Calculated properties

Formula & Symmetry & Method & DOS near E$_{F}$ (about ±0.4 eV) [states/eV per atom] \\
\hline
Lu$_{6}$As$_{2}$PSb$_{3}$ & No. 12 & OFR2 & 0.161 \\
Rh$_{2}$Ta & No. 11 & r²SCAN+D3(BJ)-ATM & 0.618 \\